Relaxed structures from a DFT study of RuCl2(CO)3 adsorbed on Ru(0001) precovered with 12.6 Si per nm²

They can include metastable forms and reference structures, such as a clean host or a free molecule. Learned potentials proposed many of the starting structures, and made any amorphous part.

A slab (C3Cl2O3Ru101Si20), relaxed in rev-vdW-DF2 with the first 50 atoms held:
129
Lattice="13.5531 0 0 -6.7765 11.7373 0 0 0 27.5" pbc="T T F"
Ru 0 1.565 6
Ru 2.711 1.565 6
Ru 5.421 1.565 6
Ru 8.132 1.565 6
Ru 10.842 1.565 6
Ru -1.355 3.912 6
Ru 1.355 3.912 6
Ru 4.066 3.912 6
Ru 6.777 3.912 6
Ru 9.487 3.912 6
Ru -2.711 6.26 6
Ru 0 6.26 6
Ru 2.711 6.26 6
Ru 5.421 6.26 6
Ru 8.132 6.26 6
Ru -4.066 8.607 6
Ru -1.355 8.607 6
Ru 1.355 8.607 6
Ru 4.066 8.607 6
Ru 6.776 8.607 6
Ru -5.421 10.955 6
Ru -2.711 10.955 6
Ru 0 10.955 6
Ru 2.711 10.955 6
Ru 5.421 10.955 6
Ru 1.355 0.782 8.138
Ru 4.066 0.782 8.138
Ru 6.777 0.782 8.138
Ru 9.487 0.782 8.138
Ru 12.198 0.782 8.138
Ru 0 3.13 8.138
Ru 2.711 3.13 8.138
Ru 5.421 3.13 8.138
Ru 8.132 3.13 8.138
Ru 10.843 3.13 8.138
Ru -1.355 5.477 8.138
Ru 1.355 5.477 8.138
Ru 4.066 5.477 8.138
Ru 6.777 5.477 8.138
Ru 9.487 5.477 8.138
Ru -2.711 7.825 8.138
Ru 0 7.825 8.138
Ru 2.711 7.825 8.138
Ru 5.421 7.825 8.138
Ru 8.132 7.825 8.138
Ru -4.066 10.172 8.138
Ru -1.355 10.172 8.138
Ru 1.355 10.172 8.138
Ru 4.066 10.172 8.138
Ru 6.777 10.172 8.138
Ru -0.008 1.56 10.243
Ru 2.719 1.575 10.235
Ru 5.42 1.585 10.228
Ru 8.129 1.576 10.228
Ru 1.364 3.921 10.234
Ru 6.758 3.903 10.244
Ru 2.712 6.264 10.241
Ru 8.134 6.251 10.233
Ru -4.048 8.623 10.215
Ru 1.36 8.607 10.243
Ru 4.067 8.595 10.247
Ru -5.412 10.941 10.25
Ru -2.688 10.931 10.236
Ru -0.016 10.922 10.234
Ru 2.702 10.955 10.245
Ru 10.846 1.57 10.252
Ru -1.366 3.914 10.255
Ru 4.09 3.903 10.26
Ru 9.499 3.914 10.266
Ru -2.717 6.262 10.258
Ru -0.014 6.262 10.255
Ru 5.417 6.258 10.274
Ru -1.345 8.637 10.259
Ru 6.77 8.608 10.258
Ru 5.425 10.953 10.251
Ru 1.338 0.798 12.34
Ru 4.055 0.793 12.304
Ru 6.787 0.786 12.29
Ru 0.031 3.138 12.344
Ru 8.152 7.821 12.325
Ru 4.074 10.2 12.346
Ru 9.479 0.771 12.367
Ru 12.216 0.77 12.438
Ru 2.71 3.084 12.368
Ru 8.132 3.09 12.36
Ru -1.354 5.478 12.428
Ru 1.362 5.468 12.376
Ru 4.068 5.462 12.431
Ru 6.803 5.456 12.38
Ru 9.504 5.489 12.443
Ru -2.734 7.84 12.366
Ru 0.012 7.845 12.366
Ru 2.679 7.815 12.434
Ru 5.435 7.814 12.443
Ru -4.07 10.157 12.388
Ru 1.347 10.164 12.365
Ru 6.811 10.204 12.42
Ru 10.834 3.124 12.486
Ru 5.422 3.05 12.834
Ru -1.353 10.187 12.818
Si 5.446 4.926 14.211
Si 4.01 8.682 14.17
Si 1.313 2.411 14.312
Si 2.7 6.185 14.28
Si 7.894 6.338 14.35
Si 0.129 6.367 14.302
Si 6.82 8.465 14.317
Si 2.712 10.868 14.329
Si -2.973 11.234 14.333
Si 0.253 11.22 14.344
Si -0.009 0.417 14.444
Si 3.818 2.049 14.393
Si 6.977 2.023 14.366
Si -1.346 8.38 14.386
Si 10.873 1.092 14.452
Si 9.261 2.82 14.54
Si -0.618 4.102 14.467
Si -3.356 6.901 14.51
Si -5.307 10.328 14.546
Si 10.679 4.629 14.597
Cl 5.318 5.114 16.387
Cl 4.192 8.425 16.43
Ru 3.067 6.239 16.813
C 2.221 4.574 17.069
C 1.447 7.158 17.073
O 1.682 3.608 17.387
O 0.524 7.75 17.426
C 3.571 6.374 18.715
O 3.797 6.417 19.838

A slab (C3Cl2O3Ru101Si20), relaxed in rev-vdW-DF2 with the first 50 atoms held:
129
Lattice="13.5531 0 0 -6.7765 11.7373 0 0 0 27.5" pbc="T T F"
Ru 0 1.565 6
Ru 2.711 1.565 6
Ru 5.421 1.565 6
Ru 8.132 1.565 6
Ru 10.842 1.565 6
Ru -1.355 3.912 6
Ru 1.355 3.912 6
Ru 4.066 3.912 6
Ru 6.777 3.912 6
Ru 9.487 3.912 6
Ru -2.711 6.26 6
Ru 0 6.26 6
Ru 2.711 6.26 6
Ru 5.421 6.26 6
Ru 8.132 6.26 6
Ru -4.066 8.607 6
Ru -1.355 8.607 6
Ru 1.355 8.607 6
Ru 4.066 8.607 6
Ru 6.776 8.607 6
Ru -5.421 10.955 6
Ru -2.711 10.955 6
Ru 0 10.955 6
Ru 2.711 10.955 6
Ru 5.421 10.955 6
Ru 1.355 0.782 8.138
Ru 4.066 0.782 8.138
Ru 6.777 0.782 8.138
Ru 9.487 0.782 8.138
Ru 12.198 0.782 8.138
Ru 0 3.13 8.138
Ru 2.711 3.13 8.138
Ru 5.421 3.13 8.138
Ru 8.132 3.13 8.138
Ru 10.843 3.13 8.138
Ru -1.355 5.477 8.138
Ru 1.355 5.477 8.138
Ru 4.066 5.477 8.138
Ru 6.777 5.477 8.138
Ru 9.487 5.477 8.138
Ru -2.711 7.825 8.138
Ru 0 7.825 8.138
Ru 2.711 7.825 8.138
Ru 5.421 7.825 8.138
Ru 8.132 7.825 8.138
Ru -4.066 10.172 8.138
Ru -1.355 10.172 8.138
Ru 1.355 10.172 8.138
Ru 4.066 10.172 8.138
Ru 6.777 10.172 8.138
Ru 0.016 1.566 10.227
Ru 10.839 1.563 10.245
Ru -1.357 3.921 10.249
Ru 1.347 3.911 10.235
Ru 4.088 3.895 10.242
Ru 6.756 3.897 10.248
Ru 9.486 3.91 10.245
Ru 2.715 6.251 10.217
Ru 8.137 6.259 10.213
Ru -4.058 8.617 10.211
Ru 1.354 8.629 10.243
Ru 6.758 8.601 10.249
Ru -2.689 10.926 10.246
Ru -0.026 10.942 10.248
Ru 2.718 1.57 10.25
Ru 5.435 1.579 10.251
Ru 8.123 1.561 10.254
Ru -2.704 6.262 10.258
Ru 0.003 6.264 10.256
Ru 5.424 6.256 10.256
Ru -1.359 8.627 10.254
Ru 4.087 8.622 10.265
Ru 2.721 10.945 10.256
Ru 5.398 10.946 10.252
Ru -5.415 10.96 10.252
Ru 4.073 0.804 12.329
Ru 12.215 0.787 12.34
Ru 4.085 5.465 12.34
Ru 8.148 7.821 12.319
Ru 1.354 0.787 12.387
Ru 6.784 0.782 12.419
Ru 9.54 0.803 12.354
Ru 0.02 3.139 12.393
Ru 2.71 3.116 12.353
Ru 8.157 3.12 12.365
Ru 10.82 3.146 12.407
Ru -1.359 5.478 12.426
Ru 1.349 5.489 12.368
Ru 6.781 5.476 12.356
Ru 9.466 5.486 12.368
Ru -2.757 7.818 12.363
Ru 0.029 7.804 12.373
Ru 2.707 7.806 12.355
Ru -4.086 10.142 12.358
Ru 1.361 10.191 12.389
Ru 6.781 10.167 12.354
Ru 5.403 7.816 12.482
Ru 4.056 10.189 12.695
Ru 5.406 3.149 12.832
Ru -1.386 10.134 12.793
Si 3.789 2.131 14.342
Si 7.044 2.181 14.288
Si 8.012 6.291 14.316
Si -1.324 8.235 14.334
Si 0.195 11.034 14.341
Si -2.976 11.17 14.262
Si 10.972 0.237 14.361
Si 9.562 2.326 14.351
Si 0.244 4.699 14.438
Si 5.546 4.996 14.383
Si -3.023 6.413 14.401
Si 3.78 6.715 14.4
Si 1.271 7.005 14.393
Si 7.095 8.605 14.383
Si 2.327 9.297 14.353
Si -5.414 10.755 14.406
Si -0.109 0.886 14.481
Si 1.434 2.679 14.468
Si -2.088 4.237 14.523
Si 4.764 8.888 14.685
Cl 6.502 2.008 16.489
Cl -2.511 11.009 16.497
Ru -0.062 11.269 16.869
C 1.791 11.459 17.129
C 0.116 9.416 17.161
O 2.903 11.534 17.411
O 0.285 8.341 17.533
C -0.488 11.606 18.775
O 6.1 0.023 19.893

A slab (C3Cl2O3Ru101Si20), relaxed in rev-vdW-DF2 with the first 50 atoms held:
129
Lattice="13.5531 0 0 -6.7765 11.7373 0 0 0 27.5" pbc="T T F"
Ru 0 1.565 6
Ru 2.711 1.565 6
Ru 5.421 1.565 6
Ru 8.132 1.565 6
Ru 10.842 1.565 6
Ru -1.355 3.912 6
Ru 1.355 3.912 6
Ru 4.066 3.912 6
Ru 6.777 3.912 6
Ru 9.487 3.912 6
Ru -2.711 6.26 6
Ru 0 6.26 6
Ru 2.711 6.26 6
Ru 5.421 6.26 6
Ru 8.132 6.26 6
Ru -4.066 8.607 6
Ru -1.355 8.607 6
Ru 1.355 8.607 6
Ru 4.066 8.607 6
Ru 6.776 8.607 6
Ru -5.421 10.955 6
Ru -2.711 10.955 6
Ru 0 10.955 6
Ru 2.711 10.955 6
Ru 5.421 10.955 6
Ru 1.355 0.782 8.138
Ru 4.066 0.782 8.138
Ru 6.777 0.782 8.138
Ru 9.487 0.782 8.138
Ru 12.198 0.782 8.138
Ru 0 3.13 8.138
Ru 2.711 3.13 8.138
Ru 5.421 3.13 8.138
Ru 8.132 3.13 8.138
Ru 10.843 3.13 8.138
Ru -1.355 5.477 8.138
Ru 1.355 5.477 8.138
Ru 4.066 5.477 8.138
Ru 6.777 5.477 8.138
Ru 9.487 5.477 8.138
Ru -2.711 7.825 8.138
Ru 0 7.825 8.138
Ru 2.711 7.825 8.138
Ru 5.421 7.825 8.138
Ru 8.132 7.825 8.138
Ru -4.066 10.172 8.138
Ru -1.355 10.172 8.138
Ru 1.355 10.172 8.138
Ru 4.066 10.172 8.138
Ru 6.777 10.172 8.138
Ru 0.001 1.558 10.234
Ru 2.713 1.57 10.244
Ru 5.421 1.588 10.22
Ru 8.128 1.569 10.241
Ru 10.844 1.56 10.234
Ru -1.355 3.928 10.224
Ru 9.477 3.921 10.25
Ru 2.713 6.252 10.248
Ru 8.131 6.25 10.248
Ru -4.052 8.618 10.221
Ru 1.341 8.619 10.224
Ru 4.074 8.613 10.239
Ru 6.77 8.611 10.238
Ru 5.421 10.954 10.245
Ru 1.368 3.921 10.252
Ru 4.087 3.899 10.257
Ru 6.759 3.901 10.256
Ru 5.424 6.237 10.262
Ru -2.716 6.272 10.267
Ru 0.008 6.272 10.266
Ru -1.356 8.635 10.263
Ru -5.412 10.941 10.259
Ru -2.687 10.93 10.257
Ru -0.022 10.931 10.255
Ru 2.704 10.94 10.258
Ru 1.325 0.79 12.348
Ru 4.073 0.785 12.304
Ru 6.777 0.784 12.301
Ru 9.527 0.792 12.341
Ru 0.018 3.141 12.332
Ru 10.829 3.142 12.333
Ru 2.718 7.833 12.327
Ru 8.131 7.83 12.326
Ru 12.203 0.779 12.392
Ru 2.705 3.093 12.394
Ru 8.143 3.091 12.388
Ru -1.353 5.458 12.371
Ru 1.338 5.497 12.443
Ru 4.095 5.452 12.418
Ru 6.754 5.452 12.424
Ru 9.508 5.494 12.44
Ru -2.748 7.831 12.398
Ru 0.041 7.832 12.396
Ru 5.425 7.807 12.351
Ru -4.069 10.152 12.412
Ru 1.366 10.153 12.42
Ru 4.059 10.181 12.418
Ru 6.788 10.18 12.408
Ru 5.429 3.063 12.911
Ru -1.351 10.207 12.923
Si 3.771 2.079 14.339
Si 7.091 2.089 14.347
Si 1.25 2.479 14.345
Si 9.603 2.451 14.335
Si 2.945 6.378 14.31
Si 7.901 6.38 14.319
Si 6.711 8.495 14.347
Si 10.906 0.453 14.448
Si -2.534 4.467 14.425
Si -0.156 4.48 14.425
Si 5.412 4.914 14.401
Si -1.357 8.285 14.371
Si 4.145 8.486 14.352
Si -3.016 11.268 14.371
Si 0.306 11.289 14.371
Si -0.059 0.492 14.462
Si -5.385 10.384 14.513
Si 2.666 10.352 14.529
Si -3.311 6.703 14.551
Si 0.607 6.721 14.551
Cl 3.84 2.691 16.559
Cl 7.114 2.881 16.55
Ru 5.383 4.615 16.938
C 3.98 5.843 17.265
C 6.625 6.003 17.254
O 3.192 6.57 17.685
O 7.314 6.834 17.654
C 5.419 4.074 18.827
O 5.468 3.799 19.938

A slab (C3Cl2O3Ru101Si20), relaxed in rev-vdW-DF2 with the first 50 atoms held:
129
Lattice="13.5531 0 0 -6.7765 11.7373 0 0 0 27.5" pbc="T T F"
Ru 0 1.565 6
Ru 2.711 1.565 6
Ru 5.421 1.565 6
Ru 8.132 1.565 6
Ru 10.842 1.565 6
Ru -1.355 3.912 6
Ru 1.355 3.912 6
Ru 4.066 3.912 6
Ru 6.777 3.912 6
Ru 9.487 3.912 6
Ru -2.711 6.26 6
Ru 0 6.26 6
Ru 2.711 6.26 6
Ru 5.421 6.26 6
Ru 8.132 6.26 6
Ru -4.066 8.607 6
Ru -1.355 8.607 6
Ru 1.355 8.607 6
Ru 4.066 8.607 6
Ru 6.776 8.607 6
Ru -5.421 10.955 6
Ru -2.711 10.955 6
Ru 0 10.955 6
Ru 2.711 10.955 6
Ru 5.421 10.955 6
Ru 1.355 0.782 8.138
Ru 4.066 0.782 8.138
Ru 6.777 0.782 8.138
Ru 9.487 0.782 8.138
Ru 12.198 0.782 8.138
Ru 0 3.13 8.138
Ru 2.711 3.13 8.138
Ru 5.421 3.13 8.138
Ru 8.132 3.13 8.138
Ru 10.843 3.13 8.138
Ru -1.355 5.477 8.138
Ru 1.355 5.477 8.138
Ru 4.066 5.477 8.138
Ru 6.777 5.477 8.138
Ru 9.487 5.477 8.138
Ru -2.711 7.825 8.138
Ru 0 7.825 8.138
Ru 2.711 7.825 8.138
Ru 5.421 7.825 8.138
Ru 8.132 7.825 8.138
Ru -4.066 10.172 8.138
Ru -1.355 10.172 8.138
Ru 1.355 10.172 8.138
Ru 4.066 10.172 8.138
Ru 6.777 10.172 8.138
Ru 2.716 1.572 10.225
Ru 5.44 1.579 10.242
Ru 1.343 3.912 10.249
Ru 4.081 3.897 10.237
Ru 6.759 3.904 10.243
Ru 0.007 6.265 10.247
Ru 2.708 6.254 10.205
Ru 5.426 6.253 10.238
Ru 8.137 6.258 10.21
Ru -4.059 8.614 10.207
Ru 1.353 8.63 10.237
Ru 6.762 8.602 10.245
Ru -2.687 10.92 10.239
Ru -0.032 10.948 10.248
Ru -5.418 10.957 10.247
Ru 0.001 1.567 10.252
Ru 8.128 1.562 10.274
Ru 10.849 1.563 10.266
Ru -1.354 3.912 10.263
Ru 9.487 3.913 10.252
Ru -2.709 6.262 10.257
Ru -1.363 8.635 10.259
Ru 4.083 8.619 10.257
Ru 2.724 10.951 10.264
Ru 5.399 10.952 10.261
Ru 4.055 0.794 12.285
Ru 2.702 3.103 12.345
Ru 4.071 5.477 12.31
Ru 2.706 7.806 12.344
Ru 8.146 7.825 12.324
Ru 1.377 0.765 12.362
Ru 6.771 0.825 12.439
Ru 9.52 0.805 12.422
Ru 12.24 0.791 12.423
Ru 0.029 3.143 12.446
Ru 8.135 3.124 12.399
Ru 10.836 3.157 12.428
Ru -1.356 5.497 12.397
Ru 1.348 5.494 12.374
Ru 6.778 5.487 12.354
Ru 9.462 5.494 12.364
Ru -2.752 7.819 12.364
Ru 0.018 7.806 12.362
Ru 5.412 7.802 12.428
Ru -4.082 10.153 12.352
Ru 1.37 10.175 12.378
Ru 6.791 10.152 12.353
Ru 5.347 3.175 12.72
Ru 4.067 10.121 12.688
Ru -1.419 10.126 12.82
Si 10.918 0.12 14.239
Si 0.203 11.076 14.203
Si 3.864 2.08 14.328
Si 6.86 2.316 14.295
Si 9.475 2.427 14.289
Si 5.493 5.013 14.333
Si 8.026 6.287 14.319
Si 2.345 9.256 14.341
Si -2.982 11.23 14.319
Si -2.981 6.379 14.386
Si 3.679 6.651 14.408
Si 1.203 7.049 14.42
Si -1.329 8.221 14.35
Si 7.12 8.629 14.394
Si -5.382 10.777 14.402
Si 0.038 1.005 14.453
Si 1.553 2.801 14.529
Si -1.954 4.235 14.474
Si 0.334 4.761 14.514
Si 4.78 8.766 14.637
C 7 2.647 16.284
Cl 0.512 11.263 16.322
Cl 10.828 0.056 16.392
Ru 8.753 1.814 16.645
O 6.183 3.24 16.921
C 9.505 3.42 17.159
O 9.904 4.425 17.564
C 8.371 1.426 18.496
O 8.193 1.293 19.624

A slab (Ru100Si20), relaxed in rev-vdW-DF2 with the first 50 atoms held:
120
Lattice="13.5531 0 0 -6.7765 11.7373 0 0 0 27.5" pbc="T T F"
Ru 0 1.565 6
Ru 2.711 1.565 6
Ru 5.421 1.565 6
Ru 8.132 1.565 6
Ru 10.842 1.565 6
Ru -1.355 3.912 6
Ru 1.355 3.912 6
Ru 4.066 3.912 6
Ru 6.777 3.912 6
Ru 9.487 3.912 6
Ru -2.711 6.26 6
Ru 0 6.26 6
Ru 2.711 6.26 6
Ru 5.421 6.26 6
Ru 8.132 6.26 6
Ru -4.066 8.607 6
Ru -1.355 8.607 6
Ru 1.355 8.607 6
Ru 4.066 8.607 6
Ru 6.776 8.607 6
Ru -5.421 10.955 6
Ru -2.711 10.955 6
Ru 0 10.955 6
Ru 2.711 10.955 6
Ru 5.421 10.955 6
Ru 1.355 0.782 8.138
Ru 4.066 0.782 8.138
Ru 6.777 0.782 8.138
Ru 9.487 0.782 8.138
Ru 12.198 0.782 8.138
Ru 0 3.13 8.138
Ru 2.711 3.13 8.138
Ru 5.421 3.13 8.138
Ru 8.132 3.13 8.138
Ru 10.843 3.13 8.138
Ru -1.355 5.477 8.138
Ru 1.355 5.477 8.138
Ru 4.066 5.477 8.138
Ru 6.777 5.477 8.138
Ru 9.487 5.477 8.138
Ru -2.711 7.825 8.138
Ru 0 7.825 8.138
Ru 2.711 7.825 8.138
Ru 5.421 7.825 8.138
Ru 8.132 7.825 8.138
Ru -4.066 10.172 8.138
Ru -1.355 10.172 8.138
Ru 1.355 10.172 8.138
Ru 4.066 10.172 8.138
Ru 6.777 10.172 8.138
Ru 0.012 1.564 10.238
Ru 2.711 1.573 10.246
Ru 5.428 1.589 10.218
Ru 8.128 1.569 10.241
Ru 10.842 1.566 10.242
Ru 4.09 3.893 10.244
Ru 9.485 3.912 10.241
Ru 2.715 6.255 10.23
Ru 8.135 6.257 10.217
Ru -4.057 8.616 10.213
Ru 1.358 8.623 10.235
Ru -2.691 10.919 10.24
Ru -0.037 10.931 10.22
Ru 2.724 10.944 10.24
Ru -1.358 3.918 10.257
Ru 1.355 3.917 10.255
Ru 6.758 3.893 10.254
Ru -2.705 6.264 10.26
Ru 0.004 6.263 10.258
Ru 5.424 6.251 10.262
Ru -1.364 8.634 10.256
Ru 4.086 8.624 10.271
Ru 6.757 8.602 10.253
Ru 5.397 10.945 10.259
Ru -5.416 10.96 10.257
Ru 4.083 0.801 12.293
Ru 6.776 0.777 12.304
Ru 9.536 0.801 12.349
Ru 8.144 7.82 12.323
Ru 1.349 10.203 12.333
Ru 1.359 0.782 12.407
Ru 12.211 0.784 12.362
Ru 0.026 3.138 12.401
Ru 2.723 3.103 12.373
Ru 8.145 3.071 12.381
Ru 10.817 3.152 12.414
Ru 4.091 5.448 12.355
Ru -1.357 5.482 12.423
Ru 1.345 5.504 12.389
Ru 6.778 5.461 12.364
Ru 9.466 5.483 12.37
Ru -2.755 7.83 12.375
Ru 0.028 7.821 12.374
Ru 2.699 7.807 12.376
Ru -4.074 10.155 12.361
Ru 6.778 10.161 12.364
Ru 5.4 7.813 12.471
Ru 4.028 10.188 12.74
Ru -1.377 10.165 12.847
Ru 5.447 3.102 12.911
Si 8.019 6.279 14.31
Si -2.973 11.237 14.323
Si 0.299 11.171 14.333
Si 10.939 0.25 14.393
Si 3.818 2.04 14.364
Si 7.089 1.987 14.386
Si 9.567 2.318 14.36
Si 0.295 4.689 14.447
Si 5.556 4.996 14.399
Si -2.993 6.397 14.396
Si 3.786 6.715 14.396
Si 1.267 7.086 14.41
Si -1.314 8.235 14.351
Si 7.091 8.59 14.397
Si 2.26 9.45 14.403
Si -5.371 10.706 14.42
Si -0.099 0.815 14.492
Si 1.44 2.629 14.466
Si -2.037 4.224 14.518
Si 4.754 8.876 14.682
